Computed values

wurtzite GaN [P63mc], Al on Ga's site next to Mn on Ga's site, charge +1, spin 3/2, about C1 symmetry, nucleus: Ga with 4 N at 1.93 to 2.00 Å, 3.19 Å from the atom with the most spin | PBEsol on HSE06 geometries | C$_{Q}$(⁶⁹Ga): 15.7 MHz | atomic spin population (Voronoi partitioning): 0.013 electrons
β-gallium(III) oxide, Ca$_{Ga}$-Fe$_{Ga}$ complex, charge +1, spin 3/2, on the Ga site with 6 O at a mean 2.00 Å and the Ga site with 6 O at a mean 2.00 Å, about C1 symmetry, nucleus: Ga with 6 O at 1.91 to 2.11 Å, 3.06 Å from the atom with the most spin | r²SCAN on HSE06 geometries (remark: the ground state is unsure) | C$_{Q}$(⁶⁹Ga): 13.4 MHz | atomic spin population (Voronoi partitioning): 0.001 electrons